Simulation summary

compound & symmetry & case & method & remark & result \\
\hline
O vacancy near the interface of Al-doped HfO$_2$/SiO$_2$ on Si(001) & - & 0.8 Å into the amorphous SiO2 from interface 2, the first interface of SiO2 with HfO2, total charge 0, reaction: Si-Si + HF → Si-F + H-Si & DFT-r2SCAN & one path at one site in one model; may include a change elsewhere in the stack; not checked against measurements & forward barrier 0.79 eV; reverse barrier 2.28 eV; reaction energy (final less initial state) -1.50 eV \\
Re solute at the Σ3 (111)[1$\bar{1}$0] STGB in fcc Cu & - & replacing Cu at the grain-boundary plane, solute density 1/0.66 nm⁻² & DFT-r2SCAN & this method missed its lab check & segregation energy from a substitutional site in bulk Cu (negative if bound) 0.06 eV \\
a-InZnO (In:Zn = 1:5) & - & Zn atom (bonded to 4 O at 1.92 to 2.00 Å) (the highest in coupling of 3 such), non-defective cell, melt-quench realization 6 & HSE06 on r2SCAN geometries & such values missed their lab check; a learned potential made the glass & quadrupole coupling C_Q of ⁶⁷Zn -8.0 MHz \\
CHF3 adsorbed on bare Ni(111) & - & coverage 1.20 per nm², intact & r2SCAN+rVV10 & this method missed its lab check & adsorption energy (negative if bound) -0.26 eV \\
4H-SiC & - & gallium substituting for silicon complexed with gallium substituting for silicon (Ga$_\text{Si}$–Ga$_\text{Si}$), 4H polytype, charge -1, spin 1/2, on the hexagonal site of Si and the hexagonal site of Si, about Cs symmetry, nucleus: Si with 4 C at 1.85 to 1.90 Å, 3.56 Å from the atom with the most spin, mean of 2 alike & r2SCAN on HSE06 geometries & the isotropic part lacks core polarization & isotropic ²⁹Si hyperfine coupling a 8.68 MHz; axial ²⁹Si hyperfine coupling b (A∥ = a + 2b) -0.25 MHz \\
H-adsorbed Nb(110) (θ = 6.5 H/nm², initially adsorbate-free surface) & - & reaction H(g) → H(surface), surface area of 0.92 nm² per cell & r2SCAN+rVV10 & this method missed its lab check & mean reaction energy (from zero up to this coverage) -3.44 eV \\
amorphous Al$_2$O$_3$ with 7.2×10¹⁴ F atoms/cm² & - & ligand transfer F* + BBr3 → Br* + BFBr2, which hands Br to a top Al atom (originally bonded to 2 O and 2 F), surface area of 1.11 nm² per cell & r2SCAN+rVV10 & one patch of a glass that a learned potential made; the surface is metastable, as it has a lower form & length of the new Br-Al bond in the product 2.24 Å \\
the reaction Ru(hfac)2(CO)2* → Ru(hfac)(CO)2* + hfac* on Ru(0001) precovered with 15.7 Zn per nm² & - & 1.59 nm² cell, hfac: hexafluoroacetylacetonate & harmonic transition-state theory on optB88-vdW//rev-vdW-DF2 & the same calculation in rev-vdW-DF2 missed its lab check on clean surfaces' barriers; DFT didn't follow the whole path; may be too fast, as any rise to the separated fragments isn't counted & log10 of the forward rate constant in s⁻¹ (200 °C) 3.7; log10 of the forward rate constant in s⁻¹ (300 °C) 5.4; log10 of the forward rate constant in s⁻¹ (400 °C) 6.7; log10 of the reaction probability per collision from the gas (300 °C) -7.7 \\
vacancy-compensated Ba-doped Pca2₁ ZrO$_2$, Ba on 6.25% of cation sites and vacancies on 3.12% of O sites & - & (001) film biaxially strained by -2%, one Zr$_{30}$Ba$_2$O$_{62}$ SQS, P reversal in 32 f.u., lowest path found, path unconstrained & DFT-r2SCAN & not checked against measurements; the path passes a structure below both polar states & switching barrier 11.1 meV per formula unit \\
decomposition of surface-bound IrH(CO)$_4$ to surface-bound Ir(CO)$_4$ and H on Ir(111) with 5.8 coadsorbed NH per nm² & - & in-plane cell area 1.03 nm² & r2SCAN+rVV10//rev-vdW-DF2 & the same calculation in rev-vdW-DF2 missed its lab check on clean surfaces' barriers; the layer rearranges into a higher form than its reference, and a lower one may exist & energy of the transition state relative to the gas-phase reactant -3.24 eV \\
a-InZnO (In:Zn = 1:2) & - & O atom (neighbours In at 2.06 Å (which has 4 O), In at 2.15 Å (6 O), In at 2.29 Å (6 O); 2.64 Å from the defect) at interstitial H (charge -1; as H on metal; nearest metals Zn at 1.8 Å, In at 2.0 Å, In at 2.1 Å, Zn at 2.9 Å and Zn at 2.9 Å) & DFT-r2SCAN & not checked against measurements; a learned potential made the glass; usually not the lowest form at this charge; includes a lasting rearrangement of the glass; without the cell's charged background, about 0.2 eV higher per unit of positive charge; with the core hole its sign may differ & initial-state O 1s binding-energy shift (relative to its element's mean in the defect-free film) -0.57 eV; initial-state O 1s binding-energy shift (relative to the same atom without the defect) -0.43 eV \\
the intermediate in the aqueous cleavage of the Ge-O bond of Ge(OH)3-OGe(OH)3 (a cluster model of GeO2) by OH⁻ & - & no further explicit waters, etchant at 1 mol/L, associative path; at this point: adduct & ωB97M-V/SMD//B3LYP-D4 & - & Ge-O Wiberg bond order (bond to the leaving group) 0.52; intrinsic atomic orbital charge on the central Ge 1.71 e; intrinsic atomic orbital charge on the leaving O -0.98 e \\
HF attack on the Si–N bond of Si(SiH$_3$)$_2$(NH$_2$)–NHSiH$_3$ (SiRN cluster model) in water & - & 3 additional explicit water molecules, 1 M etchant, associative mechanism & r2SCAN-D4/SMD//B3LYP-D4 & this method missed its lab check; probably overstates the barrier, as another protonated group would leave first; a lower path may exist; ωB97M-V's Si-N barriers are far below those from measured etch rates & Gibbs energy barrier at 25 °C (largest rise from the reactants or any minimum reached first) 60.5 kJ/mol; log10 of the Eyring rate per bond in s⁻¹ (25 °C, 1 mol/L of etchant) 2.2 \\
Hf_Si in the vicinity of the HfO$_2$/Si(001) interface & - & 1.3 Å into the Si from interface 2, the lower (001) face of Si against HfO2, at a site bonded to 4 Si & DFT-r2SCAN & one site in one model; one charge is only metastable; includes a wider rearrangement of the stack & transition level above valence band of Si (0/-1) 0.86 eV; transition level above valence band of Si (0/-2) 0.85 eV; transition level above valence band of Si (-1/-2) 0.84 eV \\
monoclinic HfO$_2$ & P2$_1$/c & magnesium substituting for hafnium complexed with sulfur substituting for oxygen (Mg$_\text{Hf}$–S$_\text{O}$), charge +4, at a 3-fold site of O, C1 symmetry, local vibrational mode: the 2nd highest of 2 & DFT-r2SCAN & - & share of the mode's kinetic energy (on an O 1.52 Å from the defect's S, the higher in share of 2 such) 0.40; share of the mode's kinetic energy (on an O 1.52 Å from the defect's S, the lower in share of 2 such) 0.32; share of the mode's kinetic energy (on the defect's S) 0.25 \\
am-SiO$_2$ with a surface OH concentration of 4.1 per nm² & - & O atom (in C2H7O2Si; bonded to H and Si; donating an H bond to O) of the adsorbed product of the step O-SiMe(OMe)2* + H2O → O-SiMe(OH)(OMe)* + MeOH (earlier: SiMe(OMe)3 binds at O-H and loses OMe as MeOH), adsorbate coverage of 0.69 per nm² & r2SCAN+rVV10 & one small patch, and a learned potential made the glass; the surface is metastable, as it has a lower form; the product may have lower forms & bond length O-H 0.97 Å; bond length O-Si 1.62 Å; hydrogen-bond length from H to its acceptor (donated to O) 1.89 Å; height above the adsorbate-free surface's top heavy atom 1.1 Å \\
the reaction CHC(O)CHC(O)O* + O* → CC(O)CHC(O)O* + OH* on Pt(111) & - & - & rev-vdW-DF2 & - & C-H distance in the transition state (breaking bond) 1.36 Å; H-O distance in the transition state (forming bond) 1.25 Å; magnitude of the transition state's imaginary frequency (rigid slab) 1495 cm-1; net Bader charge on the adsorbate in the transition state -1.24 e; zero-point correction to the forward barrier -0.16 eV \\
ZrB$_2$/o-ZrO$_2$/ZrB$_2$ stack in short circuit ((001)-oriented Pca2_1 film, Zr-terminated (0001) electrodes) & - & thickness 8 cation planes, AlB$_2$-structured ZrB$_2$ strained in plane to the ferroelectric, atomically sharp interfaces, monodomain, polarization with respect to the cubic fluorite phase & RPBE on r2SCAN+rVV10 geometries & not checked against measurements; the film became distorted at an interface & out-of-plane electric field in the film (negative if it opposes the polarization) -2.3 MV/cm \\
cubic BAs & F-43m & interstitial P, charge +1, no free-carrier scattering, 1e20 defects/cm³ & PBEsol (partly with r2SCAN force constants) + T-matrix and Boltzmann transport & the same calculation in r2SCAN missed its lab check on dopants that give free carriers; from a small supercell, whose images affect the defect strongly & reduction of the lattice thermal conductivity at 300 K 93 %; added thermal resistivity at 300 K 11 m K/kW \\
ScAl & Pm-3m & Ni on Al's site, rich limits set by the pure elements or spontaneous vacancies, ignoring other compounds & optB86b-vdW on r2SCAN geometries & not checked against measurements & solution energy (Sc-rich, Ni from bulk Ni) -0.71 eV; solution energy (Al-rich, Ni from bulk Ni) 0.24 eV \\
Na$_2$Si$_2$O$_5$ glass & - & reaction Na-O + H2 → Na-H + H-O of one molecule with one Na-O bond, at one 2.34 Å bond picked for a low transition state and for a low product, with the attacked Na bonded to 4 O, and the leaving O to 1 Si and 3 Na at angles of 101°, 104° and 135° to the bond & rev-vdW-DF2 on r2SCAN+rVV10 geometries & barely checked against measurements; a learned potential made the glass; other bonds change too; probably about 0.2 eV too low, to judge by coupled cluster on molecules; the search is unsure in glasses with a metal; the attacked bond doesn't fully break & transition-state energy (relative to the free gas and the empty glass) 1.04 eV; activation barrier (from the molecule's lowest state beside the bond) 1.13 eV \\
Al$_6$Re & Cmcm & rearranged defect originating from C_Al, relaxed from a start on the 8e Al site & DFT-r2SCAN & not checked against measurements; a host atom left its site as it relaxed & formation energy relative to that of C's most stable site (extreme Al-rich limit, where a native defect costs no energy) 2.40 eV; formation energy relative to that of C's most stable site (extreme Re-rich limit, where a native defect costs no energy) 0.99 eV; formation energy relative to that of C's most stable site (chemical potentials midway between their two extremes) 1.21 eV \\
NiSi & Pnma & Al_Si–N_Ni pair with N off-center, MnP prototype, 96-site cell, d$_{pair}$ = 4.27 Å, d$_{sites}$ = 4.09 Å, no host atom neighboring both defects, N adjacent to 3 Si + 1 Ni & DFT-r2SCAN & - & shortest N-Si distance 1.80 Å; displacement of N off the lattice site 1.03 Å \\
RhAl & Pm$\bar{3}$m & Br$_\text{i}$ diffusion, Br surrounded by 4 Al and 2 Rh at the rate-determining saddle point for three-dimensional diffusion & DFT-r2SCAN & - & vibrational energy ħω of Br in the fixed host (lower of two modes across the path) 34 meV; vibrational energy ħω of Br in the fixed host (higher of two modes across the path) 42 meV \\
a-InGaO (In:Ga = 3:1) & - & In atom (neighbours O at 2.09, 2.14, 2.21, 2.24 and 2.28 Å; H at 1.84 Å; nearest metal Ga at 3.09 Å; 1.84 Å from the defect) at an O vacancy holding two H (charge 0; as two H on metals; the missing O was bonded to 3 In and 1 Ga; nearest metals In at 2.1 Å, Ga at 2.2 Å, In at 2.3 Å, In at 2.4 Å and In at 3.3 Å) & DFT-r2SCAN & such values missed their lab check, which had only other elements; a learned potential made the glass & quadrupole coupling C_Q of ¹¹⁵In -139 MHz; field-gradient asymmetry η 0.38 \\
O vacancy near the amorphous Al$_2$O$_3$/β-Ga$_2$O$_3$($\bar{2}$01) interface & - & distance to interface 1 = 1.1 Å, in a-Al$_2$O$_3$, Al coordination number 3 & HISS & one site in one model; not converged with the cell's size; a lower structure may be missing; the same calculation in HSE06 missed its lab check & effective correlation energy U (charge +1) -0.41 eV \\
bilayer of BiTeBr (Br-Bi-Te from the bottom) on BiTeBr (Te-Bi-Br from the bottom) in AbC BcA stacking & - & site order: bottom to top, uppercase = anion & rev-vdW-DF2 & not checked against measurements & interlayer shear mode of rigid layers 11.4 cm-1; interlayer breathing mode of rigid layers 21.3 cm-1 \\
amorphous InGaZnO_x (In/Ga/Zn molar ratio 1/1/2) & - & metal with the most spin at an O vacancy holding one H (charge 0; with one electron trapped on metals) & HSE06 on r2SCAN geometries & not checked against measurements; a learned potential made the glass; this method's Ga and In couplings were 30 to 70% too small in two measured radicals; the isotropic part lacks core polarization; such forms are almost never the stable ones; most sites may ionize in a larger cell & isotropic ¹¹⁵In hyperfine coupling (mean over 12 sites where that is In) 4431 MHz; isotropic ¹¹⁵In hyperfine coupling (lowest of 12 sites where that is In) 2199 MHz; isotropic ¹¹⁵In hyperfine coupling (highest of 12 sites where that is In) 6465 MHz; scatter (1σ) of the isotropic ¹¹⁵In hyperfine coupling (over 12 sites where that is In) 1482 MHz \\
the reaction cyclo[CCH2CHCHCCHCHCH]* → cyclo[CCHCHCHCCHCHCH]* + H* on Rh(100) & - & - & r2SCAN+rVV10//rev-vdW-DF2 & not checked against measurements & reaction energy (each species adsorbed separately) -0.20 eV \\
In$_2$O$_3$ in the amorphous phase & - & O atom (bonded to 4 In; 2.85 Å from the defect) at interstitial H (charge -1; as a hydroxyl; nearest metals In at 2.4 Å, In at 2.5 Å, In at 2.7 Å, In at 2.9 Å and In at 2.9 Å) & LAK on r2SCAN geometries & such values missed their lab check; a learned potential made the glass; it may ionize in a larger cell; metals trap two of the electrons, and in HSE06 such forms are almost never as stable as charge +1; includes a lasting rearrangement of the glass & quadrupole coupling C_Q of ¹⁷O 2.23 MHz \\
a-In-Ga-Zn-O (In:Ga:Zn = 3:1:2) containing an O_i defect & - & site hosting a peroxo group at defect charge 0, one O neighboring Zn at 1.93 Å and In at 2.44 Å, its partner three In at 2.27, 2.31 and 2.32 Å, Fermi level at the bottom of the conduction band, with respect to 1/2 O$_2$ & HISS & a learned potential made the glass; not checked against measurements, and a related check on crystals missed; one site in one model; includes a lasting rearrangement of the glass & formation energy (charge -2) -1.82 eV \\
reactant complex of the gas-phase ligand exchange Ti(CH3)2Cp2 + AlCl3 → Ti(CH3)Cp2Cl + Al(CH3)Cl2 & - & in the singlet electronic state & ωB97X-D3(BJ) & - & entropy at 298 K and 1 bar relative to the separated reactants -165.8 J/(mol K); H-Al distance (additional bond between the two reactants) 2.12 Å; H-Al Mayer bond order (additional bond between the two reactants) 0.13; total Hirshfeld charge on the first reactant's atoms 0.39 e \\